Computed values

ErAsTe in Pnma, #62 by vdW-DF-cx (remark: 4f moments left out) => net magnetic moment μ 0.00 μB/atom
Cu9(PO4)8 in P-1, #2 by r2SCAN+U (remark: the magnetic order is undecided) => maximum local magnetic moment 0.74 μB, magnetization 0.06 T, energy by which FM order is favored over the best competing order 0.0 meV per magnetic atom